Calculated properties

crystal & system & functional & remark & total ionisation cross section σ$_{ion}$ for 10 eV electrons [Å²] & total ionisation cross section σ$_{ion}$ for 12 eV electrons [Å²] & total ionisation cross section σ$_{ion}$ for 15 eV electrons [Å²] & total ionisation cross section σ$_{ion}$ for 20 eV electrons [Å²] & total ionisation cross section σ$_{ion}$ for 30 eV electrons [Å²] & total ionisation cross section σ$_{ion}$ for 50 eV electrons [Å²] \\
\hline
gaseous SiMe(OMe) & name: methoxo(methyl)silicon & binary-encounter-Bethe (BEB) theory on Hartree-Fock orbitals with an ωB97M-V threshold & not checked against measurements & 0.437 & 0.946 & 1.87 & 4.12 & 7.43 & 10.1 \\
gaseous InF(NH2) & name: amidofluoroindium & binary-encounter-Bethe (BEB) theory on Hartree-Fock orbitals with an ωB97M-V threshold & not checked against measurements & 0.115 & 0.399 & 0.970 & 2.31 & 4.29 & 6.39 \\
gaseous Fe(O2CH)2 & name: bis(formato)iron & binary-encounter-Bethe (BEB) theory on Hartree-Fock orbitals with an ωB97M-V threshold & not checked against measurements; Hartree-Fock's electronic state may differ from DFT's & 0.0121 & 0.0618 & 0.554 & 2.17 & 5.58 & 9.18 \\
gaseous InCpCl2 & name: dichloro(cyclopentadienyl)indium & binary-encounter-Bethe (BEB) theory on Hartree-Fock orbitals with an ωB97M-V threshold & not checked against measurements & 0.254 & 0.940 & 3.07 & 7.44 & 13.5 & 18.8 \\
gaseous Si(vinyl)Cl & name: chloro(vinyl)silicon & binary-encounter-Bethe (BEB) theory on Hartree-Fock orbitals with an ωB97M-V threshold & not checked against measurements & 0.248 & 0.844 & 2.32 & 4.93 & 8.44 & 11.0 \\
gaseous Fe(OAc)2 & name: bis(acetato)iron & binary-encounter-Bethe (BEB) theory on Hartree-Fock orbitals with an ωB97M-V threshold & not checked against measurements; Hartree-Fock's electronic state may differ from DFT's & 0.0328 & 0.0908 & 0.770 & 3.39 & 8.45 & 13.6 \\
gaseous Hf(GeH3)Cl3 & name: trichloro(germyl)hafnium & binary-encounter-Bethe (BEB) theory on Hartree-Fock orbitals with an ωB97M-V threshold & not checked against measurements; Hartree-Fock's electronic state may differ from DFT's & 0.0525 & 0.449 & 2.16 & 6.64 & 12.3 & 16.3 \\
gaseous GeH(NMe2) & name: (dimethylamido)hydridogermanium & binary-encounter-Bethe (BEB) theory on Hartree-Fock orbitals with an ωB97M-V threshold & not checked against measurements & 0.392 & 1.20 & 2.47 & 5.03 & 8.66 & 11.4 \\
gaseous Pt(OAc) & name: (acetato)platinum & binary-encounter-Bethe (BEB) theory on Hartree-Fock orbitals with an ωB97M-V threshold & not checked against measurements; its ionization threshold is unsure; Hartree-Fock's electronic state may differ from DFT's & 0.0996 & 0.531 & 1.85 & 4.54 & 8.64 & 12.3 \\
gaseous Hf(NHMe)4 & name: tetrakis(methylamido)hafnium & binary-encounter-Bethe (BEB) theory on Hartree-Fock orbitals with an ωB97M-V threshold & not checked against measurements; Hartree-Fock's electronic state may differ from DFT's & 0.779 & 2.02 & 4.31 & 9.71 & 17.5 & 24.1 \\
gaseous RuCpEt(CO)2 & name: dicarbonyl(cyclopentadienyl)(ethyl)ruthenium & binary-encounter-Bethe (BEB) theory on Hartree-Fock orbitals with an ωB97M-V threshold & not checked against measurements; Hartree-Fock's electronic state may differ from DFT's & 0.449 & 1.42 & 3.47 & 8.29 & 16.4 & 23.6 \\
gaseous PdH & name: palladium monohydride & binary-encounter-Bethe (BEB) theory on Hartree-Fock orbitals with an ωB97M-V threshold & not checked against measurements; Hartree-Fock's electronic state may differ from DFT's & 0.166 & 0.468 & 1.46 & 2.92 & 4.67 & 5.96 \\
gaseous AlCl(OSiMe3) & name: chloro(trimethylsiloxo)aluminium & binary-encounter-Bethe (BEB) theory on Hartree-Fock orbitals with an ωB97M-V threshold & not checked against measurements & 0.274 & 0.673 & 2.23 & 6.71 & 12.8 & 17.7 \\
gaseous MoEtCl3 & name: trichloro(ethyl)molybdenum & binary-encounter-Bethe (BEB) theory on Hartree-Fock orbitals with an ωB97M-V threshold & not checked against measurements; Hartree-Fock's electronic state may differ from DFT's & 0.226 & 0.549 & 2.09 & 6.55 & 12.6 & 17.6 \\
gaseous Hf(SiMe3)Cl3 & name: trichloro(trimethylsilyl)hafnium & binary-encounter-Bethe (BEB) theory on Hartree-Fock orbitals with an ωB97M-V threshold & not checked against measurements; Hartree-Fock's electronic state may differ from DFT's & 0.295 & 0.762 & 2.85 & 9.04 & 17.1 & 23.4 \\
gaseous Sb(SiH3)3 & name: tris(silyl)antimony & binary-encounter-Bethe (BEB) theory on Hartree-Fock orbitals with an ωB97M-V threshold & not checked against measurements & 0.343 & 1.63 & 4.27 & 8.91 & 14.8 & 18.0 \\